Computed values

Task: estimate the ωB97M-V/SMD//B3LYP-D4 with no outer waters result for aqueous [Au(C2H3O2)(OH)(H2O)2]⁺ (square planar, singlet, ligand bound by 1 carboxyl O; ligand, in any protonation state: acetate).
Answer: net atomic charge of gold from intrinsic atomic orbitals 1.50 e, intrinsic atomic orbital (IAO) charge of the acetato ligand -0.44 e, partial charge on the hydroxide ligand from intrinsic atomic orbital analysis -0.45 e, average H2O ligand charge (IAO) 0.19 e and partial charge on the most positive H atom from intrinsic atomic orbital analysis 0.468 e